DFT results

DD-PBE0 on HSE06 geometries run on monoclinic zirconium oxide, Al–La defect pair (AlZr–LaZr), charge -1, spin 1/2, about C1 symmetry, nucleus: Zr with 7 O at 2.08 to 2.22 Å, 3.1 Å from the atom with the most spin (remark: this charge is never the stable one) finished: ⁹¹Zr nuclear quadrupole coupling constant (NQCC) = -21.9 MHz, atomic spin population (Voronoi partitioning) = -0.005 electrons